r²SCAN run on SbP4O12 in C2/c finished: states at Fermi level with spin-orbit coupling = 0.15 per eV per atom
r²SCAN run on Hf6Fe5Cu in Immm finished: states at Fermi level with spin-orbit coupling = 0.44 per eV per atom, cohesive energy with spin-orbit coupling = 5.38 eV/atom
r²SCAN run on Pd5Au2Zn in I4/mmm finished: states at Fermi level with spin-orbit coupling = 0.64 per eV per atom
r2SCAN+rVV10 run on Ta2Te3S in P-1 finished: states at Fermi level with spin-orbit coupling = 0.37 per eV per atom
r2SCAN+rVV10 run on Tl2SeF in P4/nmm finished: states at Fermi level with spin-orbit coupling = 0.15 per eV per atom
r²SCAN run on ScAu2Zn in Fm-3m finished: states at Fermi level with spin-orbit coupling = 0.43 per eV per atom
r²SCAN run on PtAg2 in P-3m1 finished: states at Fermi level with spin-orbit coupling = 0.36 per eV per atom
r²SCAN run on CrRh4AuGa2 in P4/mmm finished: states at Fermi level with spin-orbit coupling = 0.37 per eV per atom
r2SCAN+rVV10 run on AuSiTe in C2/m finished: states at Fermi level with spin-orbit coupling = 0.30 per eV per atom
r²SCAN run on La4CuAu3 in Pmm2 finished: states at Fermi level with spin-orbit coupling = 0.65 per eV per atom
r²SCAN run on W5Cr in Cmmm finished: states at Fermi level with spin-orbit coupling = 0.44 per eV per atom, cohesive energy with spin-orbit coupling = 6.82 eV/atom
r²SCAN run on La2IrZn5 in Cmcm finished: states at Fermi level with spin-orbit coupling = 0.61 per eV per atom, cohesive energy with spin-orbit coupling = 3.11 eV/atom
r²SCAN run on V2RhIr in Amm2 finished: states at Fermi level with spin-orbit coupling = 0.40 per eV per atom, cohesive energy with spin-orbit coupling = 5.76 eV/atom
r²SCAN run on MgIrSn in Pnma finished: states at Fermi level with spin-orbit coupling = 0.36 per eV per atom
r²SCAN run on La2Ni4SnP3 in P-4m2 finished: states at Fermi level with spin-orbit coupling = 0.57 per eV per atom
r2SCAN+rVV10 run on SrCaAgTe3 in Cmcm finished: states at Fermi level with spin-orbit coupling = 0.53 per eV per atom
r²SCAN run on MnNi5Pt2 in Pbam finished: states at Fermi level with spin-orbit coupling = 0.74 per eV per atom, cohesive energy with spin-orbit coupling = 4.75 eV/atom
r²SCAN run on NiPt2Ge4 in R-3m finished: states at Fermi level with spin-orbit coupling = 0.35 per eV per atom
r²SCAN run on Mo2PtC in P-3m1 finished: states at Fermi level with spin-orbit coupling = 0.73 per eV per atom
r²SCAN run on V2CrNiIr2Al2 in P-4m2 finished: states at Fermi level with spin-orbit coupling = 0.51 per eV per atom, cohesive energy with spin-orbit coupling = 5.26 eV/atom
r²SCAN run on Fe3Pt4Cu2 in C2/m finished: states at Fermi level with spin-orbit coupling = 0.41 per eV per atom, cohesive energy with spin-orbit coupling = 4.94 eV/atom
r²SCAN run on Mg3InSn in P2_1/m finished: states at Fermi level with spin-orbit coupling = 0.37 per eV per atom
r²SCAN run on CrMnAu2 in I-4m2 finished: states at Fermi level with spin-orbit coupling = 0.38 per eV per atom
r²SCAN run on ScTa6Sn6 in P6/mmm finished: states at Fermi level with spin-orbit coupling = 0.16 per eV per atom
r²SCAN run on Sr2PdAuAs2 in P-6m2 finished: states at Fermi level with spin-orbit coupling = 0.20 per eV per atom
r²SCAN run on TaNiIrGa in I-4m2 finished: states at Fermi level with spin-orbit coupling = 0.11 per eV per atom
r²SCAN run on Y4PtAg3 in Pmm2 finished: states at Fermi level with spin-orbit coupling = 0.68 per eV per atom
r²SCAN run on DyPdTl in P-62m finished: states at Fermi level with spin-orbit coupling = 0.71 per eV per atom
r2SCAN+rVV10 run on TlCuHgSe2 in P2/c finished: states at Fermi level with spin-orbit coupling = 0.014 per eV per atom
r2SCAN+rVV10 run on CaIn2Bi2 in I4/mmm finished: states at Fermi level with spin-orbit coupling = 0.40 per eV per atom
r²SCAN run on Sn2P in Cmcm finished: states at Fermi level with spin-orbit coupling = 0.31 per eV per atom
r²SCAN run on La2InSn in Amm2 finished: states at Fermi level with spin-orbit coupling = 0.52 per eV per atom